Simulation summary

According to r2SCAN+U, Cr3YRa2O8 (No. 123) has a field gradient Vzz (Ra) of 18.1 ×10²¹ V/m², a field gradient's asymmetry (Ra) of 0.00, a field gradient Vzz (Y) of -0.04 ×10²¹ V/m² and a field gradient's asymmetry (Y) of 0.00.